Calculated properties

SrIr4B4 (P42/n) | PBEsol | magnetic moment per atom 0.00 Bohr magnetons per atom